Calculations on the reaction Si-O + H2S → Si-SH + H-O of one molecule with one Si-O bond in amorphous La2Si2O7 (at one 1.66 Å bond picked as typical, with the attacked Si bonded to 4 O, and the leaving O to 2 Si at an angle of 118° to the bond) with r2SCAN on r2SCAN+rVV10 geometries (remark: the same calculation in r2SCAN+rVV10 missed its lab check on reaction energies; a learned potential made the glass; other bonds change too; the search is unsure in glasses with a metal) yield an overall reaction energy from the free gas molecule and guest-free glass to the product (negative if downhill) of 2.11 eV.